PBE run on monoclinic ordered Ge0.3Si0.7 in No. 8, +1.2% uniaxial strain along [100] finished: average volume per atom = 21.6 Å3/atom
PBE run on arsenopyrite (iron arsenic sulfide), -4.5% biaxial strain in the (100) plane, other dimensions held (remark: doubtful) finished: static dielectric constant κ = 33.2